Simulation summary

formula & symmetry & system & functional & remark & result & experiment \\
\hline
TiGeO4 & Cmmm & - & GGA-PBEsol & - & volume 10 A^3/atom & - \\
Ti$_2$RuNiSi$_2$ & R-3m & - & GGA-PBEsol & - & electronic density of states near the Fermi level (within about 0.2 eV) 0.537 states/eV per atom & - \\
Li$_4$TaBiNb$_2$O$_{12}$ & R3 & uniaxial strain ∥ [0001]: -3% & optB88-vdW & doubtful: it includes the strain energy of another functional's geometry & strain energy per atom 9.570 meV/atom & - \\
corundum V$_2$O$_3$ & R-3c & - & GGA-PBEsol & doubtful & electronic density of states near the Fermi level (within about 0.2 eV) 0.303 states/eV per atom; DOS spin polarization near E$_F$ 19.76 %; maximum site-projected spin moment 1.018 μB & ordered moment 1.2 μB (for V) \\
Cd$_2$SnGeO$_6$ & R3 & +2.4% (0001) biaxial strain & GGA-PBE & - & lattice parameter a 5.517 Å; unit-cell edge length c 14.88 Å; D$_{calc}$ 6.506 g cm⁻³; mean distance to the closest neighbouring atom 2.043 Å; shortest Sn–neighbor distance in the first coordination shell 2.105 Å; largest Sn–ligand distance in the first coordination shell 2.153 Å & - \\
EuSrO$_2$ & P2/m & uniaxial strain ∥ [001]: +2.4% & PET-OMat-S (machine-learned potential) & - & volume 17 A^3/atom & - \\
GaInZr2N4 & Cmmm & - & PET-OMat-S (machine-learned potential) & - & lowest Γ-point phonon frequency excluding acoustic modes (imaginary reported as negative) 78.57 cm-1 & - \\
W$_4$MoN$_5$ & P-6m2 & -1.6% (0001) biaxial strain & PET-MAD-S 1.6 (machine-learned potential) & - & volume 10 A^3/atom & - \\
CaCd2V2O7 & Cmc21 & - & r²SCAN & - & magnetization M 0.0 μB/atom & - \\
Ti$_3$Ta$_3$C$_4$Si$_2$ & P3m1 & -1.6% (0001) biaxial strain & GGA-PBE & - & lattice parameter a 3.078 Å; unit-cell edge length c 18.07 Å; D$_{calc}$ 8.856 g cm⁻³; mean distance to the closest neighbouring atom 2.236 Å; shortest Ta–neighbor distance in the first coordination shell 2.180 Å; largest Ta–ligand distance in the first coordination shell 2.227 Å & - \\
GaB$_3$N$_2$As$_2$ & P3m1 & - & GGA-PBE & doubtful: it includes the strain energy of another functional's geometry & formation energy from the elements 0.0 eV atom⁻¹ & - \\
KCuBrI & R3m & under an applied pressure of 1.5 GPa & GGA-PBE & - & m$_e$* 0.24 mₑ & - \\
NiO & - & freestanding sheet & GGA-PBEsol & - & electronic density of states near the Fermi level (within about 0.4 eV) 0.917 states/eV per atom; DOS spin polarization near E$_F$ -40.06 %; maximum site-projected spin moment 0.768 μB & - \\
MgCdCu$_2$O$_4$ & Pm & - & PET-OMat-S (machine-learned potential) & - & bulk modulus B$_0$ 103 GPa & - \\
zincblende NbN & F-43m & - & revPBE & doubtful: it includes the strain energy of another functional's geometry & total energy with respect to the WC structure type 396.9 meV/atom & - \\
KCr$_2$TiF$_{11}$ & C2/m & - & PBE+U & - & volume 15 A^3/atom & - \\
In$_2$Ga$_5$P$_7$ & R3m & - & GFN1-xTB (tight binding) & - & volume 23 A^3/atom & - \\
Zn$_2$SnSiO$_6$ & R3 & - & rigid-ion Morse (force field) & - & bulk modulus B$_0$ 159 GPa & - \\
ScInN$_2$ & R-3m & uniaxial strain ∥ [0001]: +0.75% & GGA-PBE & - & volume 12 A^3/atom & - \\
Nb$_4$CN$_3$ & Amm2 & P-6m2 site ordering & BLYP & - & electronic density of states near the Fermi level (within about 0.4 eV) 0.339 states/eV per atom & - \\
MoCoNiSi$_6$ & I4mm & -1.5% (001) biaxial strain & GGA-PBE & - & out-of-plane strain ε$_⊥$ for the (001) orientation 1.825 % & - \\
Hf$_2$ZrGeO$_8$ & P2/m & -0.5% (001) biaxial strain & GGA-PBEsol & - & volume 12 A^3/atom & - \\
Sc$_2$InGaO$_6$ & R3 & +1% (0001) biaxial strain & GGA-PBEsol & - & m$_e$* 0.42 mₑ & - \\
CsRb$_2$Mn$_2$F$_7$ & I4/mmm & - & r²SCAN & - & maximum site-projected spin moment 4.600 μB & - \\